orthorhombic Sr2Al2O5 (space group Ima2, No. 46) was studied in r2SCAN+rVV10, where its density equals 4.63 g/cm³, its energy above competing phases equals 32 meV/atom and its cohesive energy equals 6.12 eV/atom. Y5Sb4S (space group I4/m) was studied in DFT (r2SCAN), where its bulk modulus equals 68 GPa. Within DFT (r2SCAN), the (001) surface of orthorhombic PrIrSn2 (space group Immm, No. 71) is found to have a work function of 2.94 eV. Within G0W0@r2SCAN, InGeTe3 (space group P-31m) is found to have a computed band gap by G0W0 of 0.88 eV. Within DFT (r2SCAN), trigonal LiZr3Te6 (space group P-3m1, No. 164) is found to have a bulk modulus of 26 GPa. tetragonal AgHg2InSe4 (space group I-42m, No. 121) was studied in hybrid DFT (HSE06), where its computed least direct gap equals 0.34 eV and its computed band gap with spin-orbit coupling equals 0.25 eV. rhombohedral BiGaO3 (space group R3m, No. 160) was studied in hybrid DFT (HSE06), where its computed band gap equals 4.29 eV. Within r2SCAN+rVV10, hexagonal CaCoOTe (space group P63mc, No. 186) is found to have a volume of 20.3 Å³ per atom. PbSb2O6-type SrSb2O6 (space group P-31m, No. 162) was studied in hybrid DFT (HSE06), where its computed least direct gap equals 5.11 eV. orthorhombic CaPtZn (space group Imma, No. 74) was studied in r2SCAN+rVV10, where its density equals 9.11 g/cm³, its cohesive energy equals 4.12 eV/atom and its states at Fermi level equals 0.427 per eV per atom. Within DFT (r2SCAN), CaInCrSe4 (space group Imma) is found to have a bulk modulus of 57 GPa. The (211) surface of orthorhombic TiGe (space group Pnma, No. 62) was studied in r2SCAN+rVV10, where its surface energy equals 1.63 J/m². Within DFT (r2SCAN), the (110) surface of orthorhombic ordered TbGe0.25Si0.75 (space group Pmm2, No. 25) is found to have a surface energy of 1.17 J/m². The (10-10) surface of hexagonal Hf3SnC2 (space group P63/mmc, No. 194) was studied in DFT (r2SCAN), where its work function equals 3.64 eV. Within DFT (r2SCAN), the (22-43) surface of C40 TaSi2 is found to have a work function of 4.47 eV. In the lab, TaSi2 (P6222) shows a work function of 4.71 eV (298 K). orthorhombic TiP2 (space group Pnma, No. 62) was studied in DFT (r2SCAN), where its shear modulus equals 96 GPa and its Young's modulus equals 234 GPa. Within the study of doping limits (r2SCAN, against HSE06's band edges), orthorhombic CaAgPO4 (space group Cmcm, No. 63) is found to have a n-type doping limit below the conduction-band bottom of 2.18 eV and a p-type doping limit above the valence-band top of 0.55 eV. Within DFT (r2SCAN), orthorhombic Ni5Rh3 (space group Cmmm, No. 65) is found to have an energy of formation of 0.02 eV per atom. orthorhombic PbPdO2 (space group Imma, No. 74) was studied in DFT (r2SCAN), where its density equals 9.43 g/cm³, its energy above competing phases equals -3 meV/atom, its cohesive energy equals 4.08 eV/atom and its states at Fermi level equals 0.01 per eV per atom. Within DFT (r2SCAN), the (001) surface of tetragonal TaP (space group I41md, No. 109) is found to have a surface energy of 2.65 J/m². Ni2MnGa (space group I4/mmm) (pH: 0) was studied in DFT (r2SCAN), where its potential at which H adsorbs in r2SCAN equals 0.63 V, its electrosorption valency of H in r2SCAN equals 1.1, its potential at which OH adsorbs in r2SCAN equals -0.41 V and its electrosorption valency of OH in r2SCAN equals -1.3. The (111) surface of D8m W5Si3 was studied in DFT (r2SCAN), where its surface energy equals 2.58 J/m². monoclinic Ag2HfTe3 (space group C2/m, No. 12) was studied in hybrid DFT (HSE06), where its computed band gap equals 1.05 eV. Within DFT (r2SCAN), the (02-21) surface of rhombohedral LaYO2 (space group R-3m, No. 166) is found to have a surface energy of 0.78 J/m². Ta6V7 (space group R-3m) was studied in r2SCAN, harmonic, where its lowest optical phonon at Γ (negative if imaginary) by r2SCAN equals 74 cm⁻¹, its highest phonon at Γ without the LO shift by r2SCAN equals 349 cm⁻¹, its lowest phonon among the waves that double the cell (negative if imaginary) by r2SCAN equals 38 cm⁻¹, its most imaginary phonon (negative, or 0 if there is none) by r2SCAN equals 0 cm⁻¹, its top of the phonon spectrum by r2SCAN equals 349 cm⁻¹ and its mean phonon frequency by r2SCAN equals 184 cm⁻¹. Within hybrid DFT (HSE06), orthorhombic Sr2Sn (space group Pnma, No. 62) is found to have a computed band gap of 0.59 eV. Within hybrid DFT (HSE06), orthorhombic ZnGa2GeN4 (space group Pmn21, No. 31) is found to have a least vertical distance from the electrons' band to the next, near its edge, in HSE06, up to 5 eV of 2.46 eV. Within derived from HSE06, and from the study of doping limits (r2SCAN+rVV10, against HSE06's band edges), Mg2CdTe3 (space group Cc) is found to have a span between the two doping limits of 2.31 eV. The Mo_As defect in realgar (As4S4) was studied in the study of a defect (r2SCAN+rVV10, along one configuration coordinate), where its width of the defect's emission band at half its height, at 300 K equals 0.20 eV and its defect's Huang-Rhys factor equals 5.5. Within DFT (r2SCAN), the (100) surface of triclinic MgPt7(SO4)8 (space group P-1, No. 2) is found to have a surface energy of 0.60 J/m². rhombohedral Th2BiP (space group R-3m, No. 166) was studied in DFT (r2SCAN), where its bulk modulus equals 92 GPa. Within hybrid DFT (HSE06), tetragonal K2Y2Bi2S (space group I4/mmm, No. 139) is found to have a computed band gap of 0.00 eV.